Computed values

| Formula | Case | Method | Remark | IAO partial charge on O in the ground state [e] |
|---|---|---|---|---|
| SiO2 on Si(001) under 1.5% biaxial tension | O atom (bonded to 2 Si at 1.63 to 1.65 Å with an angle of 132°; 3.4 Å from the defect's centre; 1.7 Å into the amorphous SiO2 from the interface) at an O vacancy (charge 0; 0.3 Å into the Si from the interface) in a stack | HSE06 | one small model of the interface | -0.91 |
| HfSiO4 on Si(001) | O atom (bonded to 1 Si at 1.61 Å and 1 Hf at 1.98 Å with an angle of 148°; 5.4 Å into the amorphous HfSiO4 from the interface) in a stack | HSE06 | one small model of the interface | -0.86 |
| model 2 of the amorphous HfO2/amorphous SiO2 heterostructure | O atom (bonded to 2 Si at 1.65 to 1.68 Å and 1 Hf at 2.25 Å; 0.6 Å into the amorphous SiO2 from the interface) in a stack | HSE06 | one small model of the interface | -0.87 |